Calculated properties

P4mm BaTiO3(100) on P42/nmc HfO2(001) by r2SCAN+rVV10 -> work of separation W$_{sep}$ 1.51 J m-2, minimum distance across the interface d$_{min}$ 1.94 angstrom
dinickel boride on gallium antimonide (100) by r2SCAN -> specific interfacial energy 1.08 J m-2
film of scandium(0001) on C49-type titanium disilicide (001) by r2SCAN+rVV10 -> interfacial spacing d 1.91 angstrom
zirconium silicon sulfide (001)/SrGd$_{2}$O$_{4}$(001) by r2SCAN+rVV10 -> minimum distance across the interface d$_{min}$ 1.99 angstrom, interface dipole Δ 1.19 eV
Ibam SiS2(100) on P63/mmc WS2(0001) by r2SCAN+rVV10 -> work of separation W$_{sep}$ 0.15 J m-2, minimum distance across the interface d$_{min}$ 3.43 angstrom, interface dipole Δ -0.08 eV
Ba0.5Pb0.5TiO3/SrSnO3 on SrSnO3(001) by a dielectric-dependent hybrid with spin–orbit coupling -> VBO (Ba$_{0.5}$Pb$_{0.5}$TiO$_{3}$ − SrSnO$_{3}$) 1.415 eV, computed E$_{g}$(Ba$_{0.5}$Pb$_{0.5}$TiO$_{3}$) 2.640 eV, computed E$_{g}$(SrSnO$_{3}$) 4.281 eV
HfSSe on Bi2Te2S by r2SCAN+rVV10 -> E$_{bind}$ 13.93 meV/Å^2, vdW gap width 3.54 angstrom, interface dipole Δ 0.082 eV
Zn$_{0.3125}$Mg$_{0.6875}$S$_{0.875}$Se$_{0.125}$/Zn$_{0.1875}$Mg$_{0.8125}$S$_{0.5625}$Se$_{0.4375}$, coherently strained to (001)-oriented MgS by HSE06 with spin–orbit coupling -> CBO (Zn$_{0.1875}$Mg$_{0.8125}$S$_{0.5625}$Se$_{0.4375}$ − Zn$_{0.3125}$Mg$_{0.6875}$S$_{0.875}$Se$_{0.125}$) 0.021 eV, VBO (Zn$_{0.3125}$Mg$_{0.6875}$S$_{0.875}$Se$_{0.125}$ − Zn$_{0.1875}$Mg$_{0.8125}$S$_{0.5625}$Se$_{0.4375}$) -0.150 eV, computed E$_{g}$(Zn$_{0.3125}$Mg$_{0.6875}$S$_{0.875}$Se$_{0.125}$) 3.744 eV, computed E$_{g}$(Zn$_{0.1875}$Mg$_{0.8125}$S$_{0.5625}$Se$_{0.4375}$) 3.614 eV